We ran r2SCAN on an O atom (bonded to 1 In and 3 Zn; to 4 Zn without the defect; 3.04 Å from the defect) at an O vacancy holding two H (charge 0; as two H on metals; the missing O was bonded to 1 Ga and 3 Zn; nearest metals Zn at 1.9 Å, Zn at 2.0 Å, Zn at 2.5 Å, Ga at 3.2 Å and Zn at 3.3 Å) in a-In–Ga–Zn–O with cation ratio In:Ga:Zn = 2:1:3 (remark: such values missed their lab check; a learned potential made the glass) and found that its oxygen-17 quadrupolar coupling C_Q is -2.56 MHz and its EFG tensor asymmetry is 0.26.
We ran HSE06 on the Be_Al–Va_Al center in wurtzite AlN (ground-state structure at each charge state q) (remark: the spin is unsure; not checked against measurements) and found that its minimum eigenvalue of the elastic dipole tensor P(q = -1), electron chemical potential at the VBM (positive for a defect that expands the host) is -6.5 eV, its intermediate principal component of the defect elastic dipole in charge state -1, Fermi energy at the valence-band maximum, positive for a defect that expands the host is 2.5 eV and its maximum principal elastic dipole, charge -1, E_F − E_VBM = 0 (positive for expansion) is 5.5 eV.
When the N_i defect in RuTi [Pm-3m, #221] (N2 partial pressure of 1 bar, provided no compound precipitates) is calculated with RPBE on rescaled r2SCAN geometries (remark: not checked against measurements), the log₁₀ c_eq (dissolved N atoms per host atom, T = 100 °C) is -7.0, the log₁₀ c_eq (dissolved N atoms per host atom, T = 400 °C) is -5.8 and the log₁₀ c_eq (dissolved N atoms per host atom, T = 800 °C) is -5.1.
We ran HSE06 on V_O with added N near the a-HfO2/a-In2O3 interface (2.0 Å into the a-HfO2 from interface 1) (remark: one site in one model) and found that its net spin magnetic moment in charge state +2 is 1 μB, its length of the shortest bond formed by the N atom, with O, charge state +2 is 1.329 Å, its atomic charge of N in the intrinsic atomic orbital basis, charge state +2 is -0.36 e and its largest Hirshfeld-projected spin on any one atom, an N atom, charge state +2 is 0.48 μB.
We ran PBEsol ΔSCF on r2SCAN+rVV10 geometries on an O atom (in C5HF6O2; bonded to C) of reacted hexafluoroacetylacetone (enol) (split into C5HF6O2 (on Zn) and H (on O)) on hydroxylated w-ZnO(10-10), 3.0 OH_t + 3.0 OH_b + 3.0 H2O per nm² (areal coverage of 0.75 per square nanometer) (remark: not checked against measurements; other products may be lower) and found that its O 1s chemical shift relative to O bonded to C in gas-phase Hhfac is -2.42 eV.
We ran r2SCAN on r2SCAN+rVV10 geometries on a C atom (bonded to H and 2 C; one of 5 alike) of intact adsorbed MgCp2 on bare Co(0001) (coverage 1.19 per nm²) (remark: partly dissociated, with a bond stretched by over 18%; at best metastable, as a reacted form is lower) and found that its Bader atomic charge q(C) in the electronic ground state is -0.09 e, its Bader charge on core-ionised C, counting the hole's positive charge is -1.28 e, its change in adsorbate Bader electron population from the ground state to the core-hole state (overestimates electron transfer) is 0.70 and its max–min spread in initial-state C 1s chemical shifts among like atoms is 0.19 eV.
We ran DD-PBE0 on HSE06 geometries on the C_O–Si_Ga center in beta-Ga2O3 [C2/m, #12] (charge 0, spin 1/2, on the Ga site with 4 O at a mean 1.84 Å and the O site with 3 Ga at a mean 1.87 Å, about C1 symmetry, nucleus: O with 1 Si at 1.68 Å and 2 Ga at 2.05 to 2.15 Å, 2.81 Å from the atom with the most spin) and found that its isotropic ¹⁷O HFCC is -7.71 MHz, its uniaxial hyperfine constant b of the oxygen-17 nucleus (A∥ = a + 2b) is -2.50 MHz, its nuclear quadrupole coupling constant of ¹⁷O is -3.21 MHz and its net unpaired spin inside the atomic Voronoi polyhedron is 0.014 electrons.
We ran optB88-vdW//rev-vdW-DF2 on the reaction Ir(C2H4)2(Cp)* → Ir(C2H4)2* + (Cp)* on Ir(211) precovered with 7.7 O per nm² (1.82 nm² cell) (remark: the same calculation in rev-vdW-DF2 missed its lab check on clean surfaces' barriers; the barrier may be too high, as the path starts above the reactants' lowest state; a lower path may have been missed; any barrier to entering the layer is left out; DFT didn't follow the whole path) and found that its E_TS − E(gas-phase reactant) is -0.90 eV.
We ran DD-PBE0 on HSE06 geometries on the F_O–Nb_Hf center in monoclinic HfO2 [P21/c, #14] (charge +1, spin 1/2, on the O site with 3 Hf at a mean 2.08 Å, about C1 symmetry, nucleus: Nb with 6 O at 1.99 to 2.21 Å and 1 F at 2.22 Å, part of the defect and with the most spin) and found that its net unpaired spin inside the atomic Voronoi polyhedron is 0.783 electrons.
When a C atom (in C6H17HfN2O; bonded to 3 H and N; one of 2 alike) of the adsorbed product of the step O-Hf(NEtMe)3* + H2O → O-Hf(NEtMe)2(OH)* + HNEtMe (earlier: Hf(NEtMe)4 binds at O-H and loses NEtMe as HNEtMe) on a-Ta2O5 (4.7 OH/nm²) (areal coverage of 0.79 per square nanometer) is calculated with HSE06 ΔSCF on r2SCAN+rVV10 geometries (remark: not checked against measurements; one small patch, and a learned potential made the glass; the surface is metastable, as it has a lower form; the product may have lower forms), the core-level C 1s binding-energy shift relative to C bonded to 3 H and N in gaseous Hf(NEtMe)4, a mean over 4 such atoms is -0.74 eV.
We ran r2SCAN with HSE06 band edges on the Ce_Ta defect in Aurivillius-phase Bi2O9SrTa2 [Cmc21, #36] (remark: not checked against measurements) and found that its q_max (stable charge states) is 1 e and its lower end of the stable charge-state range is -1 e.
We ran HSE06 ΔSCF on r2SCAN+rVV10 geometries on an O atom (in C6H18N3O3Ti; bonded to H and O; donating an H bond to O) of the adsorbed product of the step O-Ti(NMe2)3* + O3 → O-Ti(NMe2)2(NMeCH2-OOOH)* (earlier: Ti(NMe2)4 binds at O-H and loses NMe2 as HNMe2) on hydroxylated anatase TiO2(001), with 4.7 terminal OH per nm² (coverage 0.78 per nm²) (remark: its lab check passed, but had no case like this; the real surface's full reconstruction is left out; the product may have lower forms; less sure, as electrons probably drifted into a level that the hole pulls down) and found that its E_B(O 1s) (adsorbate-free surface E_vac = 0, calibrated to one experimental line) is 539.23 eV and its O 1s chemical shift referenced to the substrate's own O 1s line is 3.48 eV.
When the reaction Mo((CH3)3CN)2(N(CH3)2)2* → Mo((CH3)3CN)2(CH3NCH2)(N(CH3)2)* + H* on Mo(110) precovered with 14.3 Zn per nm² (1.75 nm² cell) is calculated with harmonic transition-state theory on rev-vdW-DF2 (remark: this method missed its lab check on clean surfaces' barriers; may be too fast, as any rise to the separated fragments isn't counted), the lg(k_fwd/s⁻¹) at 200 °C is -0.1, the lg(k_fwd/s⁻¹) at 300 °C is 2.4, the lg(k_fwd/s⁻¹) at 400 °C is 4.2 and the log10 of the probability of reaction per surface impingement from the gas at 300 °C is -10.3.
We ran RPBE on r2SCAN geometries on Fe diffusion via vacancies in CTi [Fm-3m, #225] (replacing titanium, with a titanium-site vacancy as its partner) (remark: not checked against measurements; an upper bound; a lower path may be missing; activation energies built on it missed their lab check) and found that its migration barrier in all three dimensions is 5.78 eV and its peak energy of the highest impurity–vacancy exchange step, measured from the most strongly bound impurity–vacancy pair is 5.64 eV.
When thermal ALD of Ti5Si3 on Si/Ti-terminated Ti5Si3(0001) from Ti(CH3CH(CH3)O)4, then Si3H8 (doses: 10 Pa for 2 s then 100 Pa for 10 s, with 5 s purges) is calculated with a mean-field microkinetic model on optB88-vdW//rev-vdW-DF2 (worse than guessing on published processes) (remark: this model missed its lab check; the model has no sink for the precursor's carbon, so any that stays limits growth; no growth of Ti5Si3, with solid SiO2 favoured; that may be false, as this functional puts deposition too far uphill), the net Si atom uptake per ALD cycle at 200 °C is 0.00 atoms/nm², the net Ti atom uptake per ALD cycle at 200 °C is 0.00 atoms/nm², the net Si atom uptake per ALD cycle at 300 °C is 0.00 atoms/nm², the net Ti atom uptake per ALD cycle at 300 °C is 0.00 atoms/nm², the net Si atom uptake per ALD cycle at 400 °C is 0.00 atoms/nm² and the net Ti atom uptake per ALD cycle at 400 °C is 0.00 atoms/nm².
When the reaction Co(NH3)* + NH3(g) → Co(NH3)2* at the added Co atom (originally bonded to 4 Cl) on CoCl2(10-14) with one added CoCl2 unit (surface unit cell of 1.49 nm²) is calculated with r2SCAN+rVV10 (remark: not checked against measurements), the ΔE_uptake of the ligand is -0.97 eV.